Computed values

Task: estimate the PET-OMat-S (machine-learned potential) result for a neutral selenium vacancy defect (Vac_Se) in GeSSe [P-3m1, no. 164] (54 atoms per supercell, pure elements as reference) (remark: doubtful: it includes the strain energy of another functional's geometry).
Answer: formation energy 0.05 eV